First-principles data

crystal; system; method; remark; ⁶⁷Zn quadrupole coupling constant (C_Q) [MHz]
InGaZnO4 in a low-density amorphous state at 5.53 g/cm³; "Zn atom (bonded to 4 O; 3.53 Å from the defect) at an O vacancy holding two H (charge 0; as two H on metals; the missing O was bonded to 2 In and 1 Zn; nearest metals In at 2.0 Å, Zn at 2.1 Å, In at 2.1 Å, Zn at 3.6 Å and Zn at 3.6 Å)"; HSE06 on r2SCAN geometries; "such values missed their lab check; a learned potential made the glass"; 36.5
amorphous In-Zn oxide (In:Zn = 1:3); "Zn atom (bonded to 4 O; 3.46 Å from the defect) at an O vacancy holding one H (charge +1; as H on metal; the missing O was bonded to 2 In and 2 Zn; nearest metals Zn at 1.8 Å, In at 2.2 Å, In at 2.4 Å, Zn at 2.6 Å and Zn at 3.0 Å)"; LAK on r2SCAN geometries; "such values missed their lab check; a learned potential made the glass"; 18.8
amorphous phase of In-Ga-Zn-O with 1:3:6 cation stoichiometry; "Zn atom (bonded to 3 O and 1 H; to 4 O without the defect; 1.69 Å from the defect) at interstitial H (charge -1; as H on metal; nearest metals Zn at 1.6 Å, Zn at 1.7 Å, Zn at 2.7 Å, Zn at 3.0 Å and Zn at 3.0 Å)"; HSE06 on r2SCAN geometries; "such values missed their lab check; a learned potential made the glass; usually not the lowest form at this charge; the sign means little, as η is near 1"; 23.1